DFT results

crystal  symmetry  case  theory  lowest zone-center optical phonon frequency (negative if imaginary) [cm-1]
Zn2GePbAs4  I-42m, #121  -  MACE-MPA-0 (machine-learned potential)  52.20
Li2ThBi2  P-3m1, #164  -  PET-OMat-S (machine-learned potential)  67.69
AuCd4  I4/m  -  DFT-PBEsol  63.60
Ca3Se2S  Pm  -  PET-OMAD-S (machine-learned potential)  25.49
La2PtLi  Pmc2_1, #26  -  PET-OMat-S (machine-learned potential)  44.69
Nb6NiCu  Pm-3  -  SevenNet-l3i5 (machine-learned potential)  94.80
C4H6N2Te2Ge  Pmmn  at 1 GPa  rVV10  23.46
MnFeCo6  Cmmm, #65  -  PET-OMat-S (machine-learned potential)  152.5
TiMnPtAl  F-43m, #216  -  PET-OMat-S (machine-learned potential)  216.8
VGa2  P6_222, #180  -  MACE-MPA-0 (machine-learned potential)  60.61
Cu2SnSiH12  P-1  -  SevenNet-0 (machine-learned potential)  22.56
Li2HPSe4  P1, #1  -  PET-OMat-S (machine-learned potential)  56.34